Formula  Symmetry  Case  Functional  Remark  Work function [eV]
L12 TiPd3  Pm-3m  (311) surface, 3.5 Å film  LDA  -  4.54
Fe2Pd8Au  -  film with its surfaces parallel to the (001) planes, slab thickness of about 12 Å, indexed in the ordered cell, Pd atoms nearest the surface replaced with Ni  r2SCAN  -  4.29
Hf2ZrSe6  -  neutral missing Se atom (v(Se)) (next to 3 Hf) in a sheet, 27 atoms per supercell  PBEsol  doubtful  4.90
marcasite FeS2  Pnnm  (100) surface, 11.0 Å film  rSCAN  doubtful  4.81
CaHgSn  P63mc  (11-20) surface, 9.6 Å film  PBEsol  -  3.64
Bi3InSb2Te9  -  Sn incorporated on the Sb sublattice (Sn(Sb)) (site 2 of 2) in a sheet, 1/4 substitution  LDA  doubtful  5.07
Hf2Se  P63/mmc  (0001) surface, 12.2 Å film  r²SCAN+SOC  -  4.17
HfZr2Se3Te3  -  sheet  vdW-DF3-opt2  -  5.19
monoclinic TaMo4S10  Cm, #8  ultrathin sheet, 2-layer stack  r²SCAN+SOC  -  5.95
Au2AgZn  P4/mmm  (110) surface, 6.3 Å film  r2SCAN  doubtful  4.51
cubic AgInBi(110) surface  F-43m, #216  9.6 Å thick layer  HSE06  -  4.09
MnPd4Cu4  -  film with its surfaces parallel to the (110) planes, slab thickness of about 11 Å, indexed in the ordered cell, Cu atoms nearest the surface replaced with Ag  PBEsol  -  4.91
cubic BaAuGa(001) surface  P213, #198  13.8 Å thick layer  r²SCAN+SOC  -  2.76
cubic TiMo2Al(110) surface  F-43m, #216  4.4 Å thick layer  HSE06  -  4.52
tetragonal MoRu2Si(110) surface  P4/mmm, #123  4.0 Å thick layer  r2SCAN  -  4.70
tetragonal BaAg4Zn4(101) surface  I4/m, #87  8.1 Å thick layer  PBEsol  -  3.73